Calculations on HfNbTi2Si4 (Pmmm) (+2% biaxial strain in the (001) plane) with GGA-PBEsol yield a D(E) averaged from about 0.2 eV below to about 0.2 eV above EF of 0.589 states/eV per atom, a strain energy per atom of 5.422 meV atom⁻¹ and a mean in-plane stress σ∥ (positive = tensile) of 2.836 GPa.

With PET-OMat-S (machine-learned potential), we obtain for RuWO5 (Amm2) (remark: without LO-TO splitting) a highest phonon wavenumber at q = 0 (without LO–TO splitting) of 891 cm^-1.